Computed values

Pb₂Ag₂Ba (#139) by DFT-r2SCAN => atomic volume 29.0 Å³/atom